Crystal & Symmetry & Case & Functional & Surface energy γ [J/m²] \\
\hline
patrónite (VS$_{4}$) & - & (010)-oriented surface & r2SCAN+rVV10 & 0.16 \\
Ni$_{16}$GeP$_{5}$ & P$\bar{1}$ & (10$\bar{1}$)-oriented surface, nonmagnetic calculation & r²SCAN & 1.90 \\
C40 TaSi$_{2}$ & P6$_{2}$22 & (10$\bar{1}$1)-oriented surface & r²SCAN & 1.99 \\
YWN$_{2}$ & Pnma & (011)-oriented surface & r²SCAN & 2.03 \\